Simulation summary

Formula  Case  Theory  Remark  Result
4H-silicon carbide  Ti-on-Si substitution paired with interstitial H, 4H polytype, charge +1, Cs symmetry, local vibrational mode: the 2nd highest of 2, in a phonon gap  DFT (r2SCAN)  its lab check passed, but had no case like this  harmonic wavenumber 718 cm-1; harmonic wavenumber (¹³C in place of ¹²C at a C 1.08 Å from the defect's H) 708 cm-1
amorphous SiO2 with 4.1 OH per nm²  band of the O-H stretch of OH bonded to Si (2 modes per cell) at the reacting site before the step O-H* + SiMe2(NMe2)2 → O-SiMe(NMe2)2* + CH4, 1.5 nm² cell  DFT-PBEsol  such values missed their lab check in r2SCAN+rVV10; one small patch, and a learned potential made the glass  harmonic wavenumber (intensity-weighted mean) 3743 cm-1
2H-molybdenum disulfide  P-on-S substitution paired with interstitial H, 2H polytype, at the measured lattice, charge 0, C3v symmetry, local vibrational mode: the 2nd highest of 2, a bend or wag of H across its bond to P, 2-fold degenerate  hybrid DFT (HSE06)  -  harmonic wavenumber 620 cm-1
hydroxylated α-Al2O3(0001) slab bearing 15.3 bridging OH per square nanometer of surface  band of the Al-O stretch of OH bonded to two Al (mixed with the motion of the slab's own bonds; one mode per cell) at the reacting site after the step O-HfCl3* + H2O → O-HfCl2(OH)* + HCl (earlier: HfCl4 binds at O-H and loses Cl as HCl), 1.4 nm² per periodic cell  r2SCAN+rVV10  such values missed their lab check in r2SCAN+rVV10; the product may have lower forms; less sure, as it couples to atoms that were held  harmonic wavenumber 703 cm-1; harmonic wavenumber with D in place of H 677 cm-1
hydroxylated m-HfO2(-111) surface (OH coverage: 2.3 nm⁻² terminal, 2.3 nm⁻² bridging)  band of the O-H stretch of weakly hydrogen-bonded OH bonded to Hf (one mode per cell) at the reacting site before the step (O)2HfCl2* + H2O → (O)2HfCl(OH)* + HCl (earlier: HfCl4 binds at O-H and loses Cl as HCl, then the grafted group loses Cl as HCl to another O-H), 1.3 nm² per periodic cell  DFT-PBEsol  such values missed their lab check in r2SCAN+rVV10  harmonic wavenumber 3595 cm-1
hydroxylated bixbyite In2O3(111), with 3.4 bridging OH per nm²  band of the bend of OH bonded to three In (the higher in wavenumber of 2 such; one mode per cell) at the reacting site before the step O-H* + MoO2Cl2 → O-MoO2Cl* + HCl, 1.8 nm² cell  r2SCAN+rVV10  such values missed their lab check in r2SCAN+rVV10  harmonic wavenumber 641 cm-1; harmonic wavenumber with D in place of H 487 cm-1
silicon (Si)  interstitial N, charge 0, Cs symmetry, local vibrational mode: the highest of 4  HSE06 at r2SCAN's lattice  -  harmonic wavenumber (64-site cell, one k-point) 906 cm-1
gaseous Ni(O)H⁺  triplet, rearranged, cation of: hydridooxonickel  ωB97X-D3(BJ)  -  harmonic wavenumber (mode 1 of 3 in ascending order) 605 cm-1; harmonic wavenumber (mode 2 of 3 in ascending order) 756 cm-1; harmonic wavenumber (mode 3 of 3 in ascending order) 3788 cm-1